Simulation summary

Crystal, Space group, System, Theory, Remark, Electron effective mass m* [m₀]
BaCaSn2O6, Amm2, -, TPSS, -, 0.19
Cd3ZnTe2Se2, Pm, -, GGA-PBEsol, -, 0.05
Al8Se5S3, Pm, -, GLLB-SC, doubtful, 0.51
In2GeSiO7, Cm, +4.5% shear strain between [001] and [010], GGA-PBEsol, -, 0.30
Ge3Cl8, P2_1/c, -0.8% [010] uniaxial strain, rev-vdW-DF2, doubtful, 1.59
yttrium tantalate, P-4m2, -, r²SCAN, doubtful, 0.75
Si5GeN8, Pm, "uniaxial ε_[010] = +2.4%, ε_⊥ = 0", GFN1-xTB (tight binding), -, 0.88
Zn4GeSiO8, I-4, "+2% uniaxial strain along [110], other dimensions held", PBEsol+D3, -, 0.28
Ga5Al3N8, Cm, "+2.4% biaxial strain in the (001) plane, other dimensions held", LDA, -, 0.20
Ge3Si3N8, Pm, +1.5% uniaxial strain along [100], GGA-PBEsol, -, 0.36
PbCdS2, Cm, -, GGA-PBEsol, -, 0.71
tin(IV) chloride, P2/c, +0.8% (001) biaxial strain, PBE+D3(BJ), -, 0.78
lanthanum yttrium oxide, P3m1, -1.5% [1-100] uniaxial strain, GGA-PBE, "doubtful: the k-points may have missed a band edge, or a crossing of bands", 1.09
NaLiBi2O6, R3, -, mBJ, -, 0.69
CuAu-ordered Ga2PAs, -, +1.6% (001) biaxial strain, GGA-PBE, -, 0.04
InGa3P4, R3m, "uniaxial ε_[1-100] = +2.4%, ε_⊥ = 0", GGA-PBE, -, 0.07
LaSnAlTiO6, F-43m, -, SCAN, -, 1.51
YScTaNbO8, P2, -2.4% [001] uniaxial strain, GGA-PBEsol, -, 2.16
Ga4AlAs5, R3m, -, LAK, -, 0.07
HfZr3O8, Pmm2, -, r²SCAN, -, 0.86
TaNbV2O10, Pm, -, TPSS, -, 0.77
GeSb2Se2Te2, -, "ultrathin sheet, biaxially strained in plane by -0.75%", TPSS, doubtful, 0.32
MgZnSnSe4, I-4, +1.5% [001]/[100] shear strain, GGA-PBEsol, -, 0.16
hafnium germanate, C2/m, -, rSCAN, -, 0.48
ZnAl2HfO6, P-3m1, -, PBE+D3(BJ), -, 1.56
LiZn2InSe4, I-42m, pressure: 0.5 GPa, r²SCAN, -, 0.18
Mg4TeSe3, R3m, -3% (0001) biaxial strain, LDA, -, 0.17
bixbyite yttria, -, -, r²SCAN, -, 0.55
AuBS2, I-42d, -, PBE+D3(BJ), -, 0.21
Al3SbAs2, Imm2, -, revPBE, -, 0.10
orthorhombic silicon diselenide, -, -, r2SCAN+D3(BJ), -, 0.67
Ge4STeSe2, Pm, "-1.5% biaxial strain in the (001) plane, other dimensions held", rVV10, -, 0.25